Simulation summary

| formula | system | functional | remark | result |
|---|---|---|---|---|
| isolated slab with 6 metal-atom layers built from bulk P42/nmc Hf0.5Zr0.5O2 in the (110) orientation | indexed with a = 3.6 Å, b = 3.6 Å, c = 5.2 Å, Hf and Zr on alternating planes, each surface with 1 × (2 F in place of one O) per 26 Å² | HSE06 on r2SCAN+rVV10 geometries | not checked against measurements; the bare film is only metastable; it may have no barrier to the lower form; only metastable | energy of the exchange reaction between the bare film and HF, evolving H2O, per O replaced by 2 F (negative if exothermic) -2.540 eV; IP − IP_bare (each from the bulk valence band edge and averaged over both faces) 0.47 eV |
| amorphous In-Ga-Zn-O (In:Ga:Zn = 1:1:4) | O atom (bonded to 1 In, 1 Ga and 1 Zn; 3.91 Å from the defect) at interstitial H (charge -1; as a hydroxyl; nearest metals Zn at 2.5 Å, In at 2.6 Å, Zn at 2.9 Å, In at 2.9 Å and Zn at 3.4 Å) | r2SCAN | such values missed their lab check; a learned potential made the glass; metals trap two of the electrons, and in HSE06 such forms are almost never as stable as charge +1; includes a lasting rearrangement of the glass | electric quadrupole coupling constant C_Q of the O-17 nucleus 5.11 MHz; electric field gradient asymmetry parameter 0.70 |
| gaseous RuEt(CO)2 | name: dicarbonyl(ethyl)ruthenium | G0W0@ωB97X-D3(BJ)//ωB97X-D3(BJ) | not checked against measurements | negative of the energy of occupied level 1 relative to vacuum, counted from the highest, degenerate levels grouped 8.4 eV; negative of the energy of occupied level 2 relative to vacuum, counted from the highest, degenerate levels grouped 8.7 eV; negative of the energy of occupied level 3 relative to vacuum, counted from the highest, degenerate levels grouped 8.8 eV; negative of the energy of occupied level 4 relative to vacuum, counted from the highest, degenerate levels grouped 8.8 eV; negative of the energy of occupied level 5 relative to vacuum, counted from the highest, degenerate levels grouped 9.1 eV; negative of the energy of occupied level 6 relative to vacuum, counted from the highest, degenerate levels grouped 9.2 eV |
| gaseous GeClI2 | name: chlorodiiodogermyl radical | binary-encounter-Bethe (BEB) theory on G0W0 levels//ωB97X-D3(BJ) | not checked against measurements | electron-impact ionization rate constant (Maxwellian EEDF, Te = 2 eV) 8.5e-16 m³/s; electron-impact ionization rate constant (Maxwellian EEDF, Te = 3 eV) 6.3e-15 m³/s; electron-impact ionization rate constant (Maxwellian EEDF, Te = 5 eV) 3.6e-14 m³/s; electron-impact ionization rate constant (Maxwellian EEDF, Te = 10 eV) 1.6e-13 m³/s |